| formula | system | functional | remark | initial-state energy relative to the isolated neutral dangling bond, gas-phase H2 and a hole at the Si valence-band maximum [eV] | energy of the activated complex (ref. neutral DB alone, H2(g) and one hole at the Si VB edge) [eV] | E_final − [E(isolated DB⁰) + E(H2, gas) + E(h⁺ at Si VBM)] [eV] |
|---|---|---|---|---|---|---|
| a Si dangling bond (backed by three O) near the interface of SiO2 on Si(001) (model 4) | 3.3 Å into the amorphous SiO2 from interface 1, total charge +1, reaction: Si-H + H on an anion → bare Si + H2 | r²SCAN | one path at one site in one model; the same calculation in HSE06 missed its lab check | -1.05 | -0.14 | -0.31 |